First-principles data

| formula | symmetry | method | lowest optical-branch frequency at the BZ center (negative for an imaginary mode) [1/cm] |
|---|---|---|---|
| Ti$_{5}$W | P6/mmm | EAM (force field) | -77.41 |